Simulation summary

compound	space group	system	method	potential energy over the perfect crystal's (at 405.04 fs) [eV]
aluminum arsenide	F-43m	PKA on the Al sublattice, E_recoil = 10.9 eV, single run, T = 0 K, N = 144 atoms, CN = 4 (As), PKA direction [0.27 -0.77 1], 48° off the PKA→As bond vector, impact parameter b = 1.0 Å to Al 3.9 Å ahead	r²SCAN molecular dynamics	7.38